[r2SCAN] tantalum-doped P6₃mc ZnO with 1.39% substitution on the zinc sublattice (5.9×10²⁰ dopant atoms/cm³), neutral impurities periodically arranged on sites of 3m symmetry, cell dimensions from r2SCAN for the undoped crystal (remark: not checked against measurements; another form is close in energy, and other methods may prefer it): mean bond distance between the tantalum atom and its first neighbours = 1.930 Å, shortest nearest-neighbour bond length at the tantalum atom = 1.885 Å, longest bond length around Ta = 2.026 Å, displacement Δr of Ta relative to the host lattice site = 0.06 Å, average distance from the original host atom to its nearest neighbors before substitution = 1.973 Å, mean lattice strain Δa/a on cell relaxation = 0.315 %
[PBEsol ΔSCF on r²SCAN+rVV10 geometries] dried a-SiO₂ with strained, exposed Si atoms and 1.4 free OH groups per nm², Hf atom (bonded to 2 H and 12 C) of intact adsorbed HfCp2Me2, at a coverage of 0.69/nm² (remark: not checked against measurements; one small patch, and a learned potential made the glass; the surface is metastable, as it has a lower form; partly dissociated, with a bond stretched by over 18%; at best metastable, as a reacted form is lower; less sure for a transition metal in a compound): core-level Hf 4f7/2 binding-energy shift (relative to Hf bonded to 12 C in gaseous HfCp2Me2) = 1.80 eV
[LAK on r²SCAN geometries] amorphous InGaZnO4, Zn atom (bonded to 4 O and 1 H; to 5 O without the defect; 1.75 Å from the defect) at an O vacancy with one H 2.6 Å away (charge -1; as H on metal; the missing O was bonded to 1 In, 1 Ga and 1 Zn; the metals nearest to the vacant site are In at 1.5 Å, Ga at 1.6 Å, Ga at 2.6 Å, Ga at 3.5 Å and Ga at 3.6 Å) (remark: such values missed their lab check; a learned potential made the glass; the structure isn't a minimum in HSE06; metals trap two of the electrons, and in HSE06 such forms are almost never as stable as charge +1): QCC C_Q for Zn-67 = 7.4 MHz
[rev-vdW-DF2] SiH2Cl2 adsorbed on Si-terminated MnP-type RhSi(011) (axes b < a < c) precovered with 4.4 CH2CHCH2 per nm², lateral cell area: 1.58 nm²: net charge of the adsorbed species by Bader analysis = 0.00 e, change in work function due to adsorption = -0.08 eV, highest harmonic vibrational frequency of the adsorbate = 2219 cm⁻¹
[r²SCAN molecular dynamics] surface obtained by adding 10.2 Cl atoms per nm² to pristine Si(100) with tilted dimers in p(2×2) order, one impact of a neutral 25 eV Kr atom, normal incidence aimed 1.55 Å from one Cl and 1.81 Å from another, these lying 0.7 Å and 1.9 Å below the top respectively, slab at 0 K, host's highest atom as depth zero with negative values above it (remark: one trajectory, not a mean): projectile depth after 47.2 fs = 0.37 Å, projectile depth after 58.9 fs = 0.96 Å, projectile depth after 126.6 fs = 3.13 Å, projectile depth after 258.6 fs = 3.11 Å, projectile depth after 393.6 fs = 0.58 Å, projectile depth after 516.6 fs = -1.95 Å
[r2SCAN] an N vacancy near the interface of SiO2 on Si3N4 (model 2), 1.2 Å into the amorphous Si3N4 from interface 2, at a site bonded to 3 Si (remark: one site in one model; the defect moves or rebonds away from this site; the same calculation in HSE06 missed its lab check): U_eff = E(q+1) + E(q−1) − 2E(q) at q = 0 = -1.23 eV
[HSE06 on r²SCAN geometries] amorphous Ga-Zn oxide (Ga:Zn = 1:2), O atom (bonded to 1 Ga and 2 Zn; 2.84 Å from the defect) at an O vacancy holding one H (charge +1; as H on metal; the missing O was bonded to 1 Ga and 3 Zn; nearest metals Zn at 1.7 Å, Zn at 2.3 Å, Zn at 2.5 Å, Zn at 2.6 Å and Ga at 3.3 Å) (remark: such values missed their lab check; a learned potential made the glass; includes a lasting rearrangement of the glass): C_Q(¹⁷O) = 5.78 MHz
[HSE06] alpha-Al₂O₃ (R3̄c), oxygen divacancy, spin state with total moment 1 μB for defect charge -1 and 0 μB for defect charge -2 (remark: such values missed their lab check): reorganisation energy λ for q = -1, starting at the q = -2 equilibrium geometry = 1.14 eV, electron–phonon coupling strength (Huang–Rhys factor) in charge state -1, from the geometry of charge state -2 = 23, effective mode energy in charge state -1, one-dimensional -1/-2 configuration coordinate = 39 meV, reorganisation energy λ for q = -2, starting at the q = -1 equilibrium geometry = 1.12 eV, electron–phonon coupling strength (Huang–Rhys factor) in charge state -2, from the geometry of charge state -1 = 21, effective mode energy in charge state -2, one-dimensional -1/-2 configuration coordinate = 42 meV
[PBEsol on HSE06 geometries] monoclinic HfO₂, complex formed by a strontium-for-hafnium substitution and a tungsten-for-hafnium substitution, charge -1, spin 1/2, about C1 symmetry, nucleus: Hf with 7 O at 2.06 to 2.26 Å, 3.45 Å from the atom with the most spin: Voronoi spin population of the atom = 0.007 electrons
[r²SCAN ΔSCF on r²SCAN+rVV10 geometries] fluorinated wurtzite ZnO(101̄0) with 11.9 F per nm², C atom (bonded to H, O and 2 C) of intact adsorbed iPrOH, at a coverage of 0.75/nm² (remark: its lab check passed, but had no case like this; the surface is metastable, as it has a lower form; a bond of the surface opens): C 1s core ionization energy (relative to the vacuum level of the surface with no adsorbate, calibrated using one experimental peak) = 293.24 eV
[rev-vdW-DF2] clean titanium (0001) surface, ordered monolayer of the amine C6H7N (R-NH2 → RNH2*, R = phenyl) (remark: this kind of calculation missed its lab check; r2SCAN+rVV10's magnetism here may be an artefact; at one density or more, not every molecule is bonded to the surface; at one density or more, a ring has leant over, and binds through its carbons; at one density or more, without spin, though the layer may be magnetic): optimal packing density among 3.37, 3.85 and 4.49 (lowest energy per molecule) = 3.37 molecules/nm²
[r2SCAN] N diffusion along the coincidence interface of Ru(0001) with Ta-terminated WC-type TaN(0001), 16:13 lattice match, 13.9° rotation, strains of 2.2% and 2.2% in TaN (remark: this method missed its lab check; an idealized interface): energy difference between substitutional N and the most stable state of N there = 2.30 eV, relative stability of the N interstitial (energy above the lowest-energy N state there) = 0.00 eV
[r2SCAN] amorphous In-Ga-Zn-O (In:Ga:Zn = 3:2:1), Zn atom (bonded to 5 O; 3.68 Å from the defect) at interstitial H (charge -1; as a hydroxyl; nearest metals Ga at 2.5 Å, In at 2.7 Å, In at 2.9 Å, In at 2.9 Å and In at 3.0 Å) (remark: such values missed their lab check; a learned potential made the glass; it may ionize in a larger cell; metals trap two of the electrons, and in HSE06 such forms are almost never as stable as charge +1; includes a lasting rearrangement of the glass; the sign means little, as η is near 1): QCC C_Q for Zn-67 = 10.2 MHz, EFG asymmetry parameter η = 0.94
[HSE06+D3(BJ)//r²SCAN+rVV10] single Co atom adsorbed on the bare (1̄11) surface of monoclinic ZrO₂, adsorbed without reacting with the surface (remark: the same calculation in r2SCAN+rVV10 missed its lab check; rests on an intact structure that is metastable against reacting with the surface): binding energy relative to the free atom (positive = bound) = 1.53 eV
[DD-RSH-CAM] hexagonal La2O3 (P-3m1), Ba on La's site (remark: the carriers may be the host's own; a charge may not be stable; a further charge may be stable; this method missed its lab check): maximum stable charge state, q_max = 2 e
[PBEsol ΔSCF on r²SCAN+rVV10 geometries] bare CoSi2(111), ending in a Si-Co-Si trilayer, I atom (bonded to Co and Si of the surface) of reacted TiI4 (split into I3Ti (on Co and Si) and I (on Co and Si)), coverage 0.91 per nm² (remark: not checked against measurements; other products may be lower): core-level I 3d5/2 binding-energy shift (relative to I bonded to Ti in gaseous titanium tetraiodide, after adding the adsorbate-free surface's work function) = -1.43 eV